First-principles data

Q: What does PBE (216 sites) give for NV⁻ in 3C-SiC with back Sn at (+0.6, +0.6, 0)% strain?
A: The spin-Hamiltonian parameter D is 903.6 MHz and the transverse ZFS E is 48.8 MHz.